Calculated properties

B1 Hf4 N2 (space group Cmcm) | r2SCAN | width of the spectral range with hyperbolic behavior: 0.00 eV | chroma C*: 8 | L*: 75 | a* (+ red, − green): 3 | colour coordinate b*: 8 | minimum plasma frequency over polarization directions: 2.80 eV
Fe5Al2B (space group I4/mcm) | r2SCAN | width of the spectral range with hyperbolic behavior: 0.00 eV | chroma C*: 4 | L*: 80 | a* (+ red, − green): 0.00 | colour coordinate b*: 4 | minimum plasma frequency over polarization directions: 2.26 eV